According to PBEsol on HSE06 geometries, a Ru atom occupying a Zr lattice site in monoclinic ZrO₂ (q = +1, S = 3/2, approximately C1 symmetry) has a N↑ − N↓ summed over all O atoms of 1.01 electrons, a N↑ − N↓ summed over all Ru atoms of 1.91 electrons and a N↑ − N↓ summed over all Zr atoms of 0.07 electrons.